DFT results

| Crystal | Space group | System | Method | Remark | Result |
|---|---|---|---|---|---|
| hexagonal WC | P-6m2, No. 187 | W lattice sites left vacant at random, 5.9 defects per 100 lattice sites, i.e. 12% of the W sublattice | DFT (PBEsol) | some light atoms bonded to each other | density 14.2 g cm⁻³; (V − V_perfect)/V_perfect at equal number of lattice sites (uncertainty ≥ 0.5 pp) -1.2 % |
| Fe-substituted polar orthorhombic Hf0.5Zr0.5O2 with Fe on 12.5% of cation sites and 3.12% of the O sites vacant to compensate it | - | fully relaxed, single Hf14Zr14Fe4O62 SQS | r2SCAN+rVV10 | - | density 7.775 g cm⁻³; effective polar phonon wavenumber 290 cm-1 |
| cubic TaC | Fm-3m, No. 225 | randomly distributed substitutional F on C sites, 2.9 defects per 100 lattice sites, i.e. 6% of the C sublattice | DFT (PBEsol) | - | density 14.5 g cm⁻³; (V − V_perfect)/V_perfect at equal number of lattice sites (uncertainty ≥ 0.5 pp) 1.3 % |
| tetragonal (P42/nmc) ZrO2 with Y on 6.25% of the cation sites, Si on 3.12% of the cation sites and compensating vacancies on 1.56% of the O sites | - | stress-free, one quasi-random Zr29Y2SiO63 cell | r2SCAN+rVV10 | - | density 5.922 g cm⁻³; effective polar phonon wavenumber 241 cm-1 |
| WSi2 | I4/mmm | randomly placed B atoms on Si sites, 3.2 per 100 lattice sites, or 5% of the Si sites | DFT (PBEsol) | - | density 10.0 g cm⁻³; (V − V_perfect)/V_perfect at equal number of lattice sites (uncertainty ≥ 0.5 pp) -1.3 % |
| monoclinic (P21/c) ZrO2 with Ti on 9.38% of the cation sites | - | stress-free, one quasi-random Zr29Ti3O64 cell | r2SCAN+rVV10 | - | density 5.724 g cm⁻³; effective polar phonon wavenumber 341 cm-1 |
| wz-AlN with a cation-site Y concentration of 33.3% | - | (0001) thin film under 0% biaxial strain, one quasirandom Al32Y16N48 supercell | r2SCAN+rVV10 | - | density 4.085 g cm⁻³; effective polar phonon frequency perpendicular to c 541 cm-1; effective polar phonon frequency for E ∥ c 440 cm-1 |
| tetragonal (P42/nmc) phase of Hf0.5Zr0.5O2 doped with Yb on 6.25% of cation sites, with 1.56% of the O sites vacant for charge compensation | - | fully relaxed, single Hf15Zr15Yb2O63 SQS | r2SCAN+rVV10 | - | density 8.414 g cm⁻³; effective polar phonon wavenumber 202 cm-1 |
| solid Ir(C5H6ClO2)3 (C5H6ClO2 has SMILES CC(=O)C(Cl)=C(C)[O-]) | - | molecular crystal, space group C2/c, 2 formula units per primitive cell, hypothetical packing copied from the Fe analogue | rev-vdW-DF2 | - | density 2.157 g cm⁻³; unit-cell length along the unique axis 9.340 angstrom |
| tetragonal (P42/nmc) phase of HfO2 doped with Tm on 12.5% of cation sites, with 3.12% of the O sites vacant for charge compensation | - | fully relaxed, single Hf28Tm4O62 SQS | r2SCAN+rVV10 | the tetragonal cell is distorted, and is tetragonal only on average; the atoms moved further after the cell was relaxed, which leaves some stress; nearer to cubic than to tetragonal | density 10.399 g cm⁻³ |
| polar o-Hf0.5Zr0.5O2 co-doped on the cation sublattice with Lu (12.5%) and Ta (12.5%) | - | fully relaxed, single Hf12Zr12Lu4Ta4O64 SQS | r2SCAN+rVV10 | - | density 8.794 g cm⁻³; effective polar phonon wavenumber 303 cm-1 |
| tetragonal (P42/nmc) ZrO2 with Ge on 3.12% of the cation sites and uncompensated vacancies on 1.56% of the O sites | - | stress-free, one quasi-random Zr31GeO63 cell | r2SCAN+rVV10 | - | density 6.049 g cm⁻³; effective polar phonon wavenumber 219 cm-1 |
| tetragonal (P42/nmc) HfO2 with Pr on 6.25% of the cation sites and compensating vacancies on 1.56% of the O sites | - | stress-free, one quasi-random Hf30Pr2O63 cell | r2SCAN+rVV10 | the tetragonal cell is distorted, and is tetragonal only on average | density 10.239 g cm⁻³ |
| solid Al(C14H26N3)(Et)2 (C14H26N3 has SMILES CC(C)(C)NCc1ccc(CNC(C)(C)C)[n-]1) | - | molecular crystal, space group P21/c, 4 formula units per primitive cell | rev-vdW-DF2 | - | density 1.129 g cm⁻³; unit-cell length along the unique axis 17.594 angstrom |
| cubic NiAl | Pm-3m, No. 221 | randomly distributed C interstitials, 2.8 per 100 host lattice sites, initially placed at the site picked by a machine-learned interatomic potential | DFT (PBEsol) | the interstitials may not be on their most stable site; many interstitials left their starting site | density 5.97 g cm⁻³; (V − V_perfect)/V_perfect at equal number of lattice sites (uncertainty ≥ 0.5 pp) 2.8 % |
| solid Nb(acac)(OMe)3Cl | - | orthorhombic molecular crystal in Pbca with 8 formula units in the unit cell | rev-vdW-DF2 | - | density 1.754 g cm⁻³; shortest of the three unit-cell edge lengths 12.298 angstrom; middle lattice constant 12.879 angstrom; max(a, b, c) 15.332 angstrom |
| Zr-doped tetragonal HfO2 (P42/nmc) with 25% of the cation sites substituted | - | fully relaxed, single Hf24Zr8O64 SQS | r2SCAN+rVV10 | - | density 9.461 g cm⁻³; effective polar phonon wavenumber 162 cm-1 |
| orthorhombic IrSi | Pnma, No. 62 | Si lattice sites left vacant at random, 3.0 defects per 100 lattice sites, i.e. 6% of the Si sublattice | DFT (PBEsol) | a cell changed shape, which a film might not allow | density 13.3 g cm⁻³; (V − V_perfect)/V_perfect at equal number of lattice sites (uncertainty ≥ 0.5 pp) -3.2 % |
| solid Ga(C7H9O2)3 (C7H9O2 has SMILES CC(=O)C1=C([O-])CCC1) | - | molecular crystal, space group P21/c, 4 formula units per primitive cell, hypothetical packing copied from the Al analogue | rev-vdW-DF2 | - | density 1.556 g cm⁻³; unit-cell length along the unique axis 15.536 angstrom |
| Mo3Si | Pm-3n | randomly placed Mo atoms on Si sites, 6.2 per 100 lattice sites, or 25% of the Si sites | DFT (PBEsol) | - | density 9.48 g cm⁻³; (V − V_perfect)/V_perfect at equal number of lattice sites (uncertainty ≥ 0.5 pp) 2.3 % |
| Y-substituted polar orthorhombic Hf0.5Zr0.5O2 with Y on 6.25% of cation sites and 1.56% of the O sites vacant to compensate it | - | (001) thin film under 0% biaxial strain, one quasirandom Hf15Zr15Y2O63 supercell | r2SCAN+rVV10 | - | density 8.017 g cm⁻³; effective polar phonon wavenumber 304 cm-1 |
| solid Al2(C12H26N2O2)2(Me)2 (C12H26N2O2 has SMILES CN(C)CCN(CC(C)(C)[O-])CC(C)(C)[O-]) | - | molecular crystal, SG P21/c, 2 f.u./primitive cell | rev-vdW-DF2 | - | density 1.164 g cm⁻³; unit-cell length along the unique axis 14.899 angstrom |
| PdAl in the amorphous state | - | quenched from the melt | DFT (PBEsol) | a learned potential made the glass | density 7.46 g cm⁻³; volume change from the P213 crystal with as many atoms (uncertain by 0.5 points or more) 4.2 % |
| Ca-doped m-Hf0.5Zr0.5O2 (P21/c), 3.12 cat% Ca, with 1.56% compensating O vacancies | - | epitaxial constraint: polar phase (001), biaxial strain -1%, orientation of lowest energy for this phase, 1 SQS, Zr16Hf15CaO63 | r2SCAN+rVV10 | - | density 7.871 g cm⁻³; effective polar phonon wavenumber 356 cm-1 |